## Li<sub>2</sub>Fe<sub>3</sub>Al<sub>3</sub>Zr<sub>2</sub>Ti<sub>2</sub>O<sub>18</sub> (space group P321, #150)
DFT-r2SCAN results
density: 4.44 g/cm³
cohesive energy: 6.16 eV/atom